Simulation summary

alpha-quartz silica, pair made of a substitutional carbon impurity at the oxygen site and a sodium interstitial (C<sub>O</sub>–Na<sub>i</sub>), charge -1, C1 symmetry, atom: the defect's C, with 3 Si as neighbours by PBEsol at r2SCAN's lattice → Einstein frequency along the stiffest axis (all other atoms fixed) 1026 cm^-1
4H-silicon carbide (P6<sub>3</sub>mc, hexagonal), pair made of a silicon antisite on the carbon site and a substitutional titanium impurity at the silicon site (Si<sub>C</sub>–Ti<sub>Si</sub>), 4H polytype, charge -1, Cs but nearly C3v symmetry, atom: the defect's Si, with 3 Si and 1 Ti as neighbours by RPBE at r2SCAN's lattice → Einstein frequency along the stiffest axis (all other atoms fixed) 463 cm^-1